Si$_{2}$H$_{6}$ on Co/Si-terminated CoSi(100) with 1.3 iPr-amd nm⁻² preadsorbed, 1.56 nm² cell, iPr-amd: N,N'-diisopropylacetamidinate; rev-vdW-DF2 (remark: it may split as it lands); smallest bond length between Si of the adsorbate and Co of the surface: 2.29 angstrom; smallest bond length between H of the adsorbate and Co of the surface: 1.52 angstrom; longest Si-H bond length in the adsorbate: 1.82 angstrom; intramolecular Si–Si bond length of the adsorbed species: 2.41 angstrom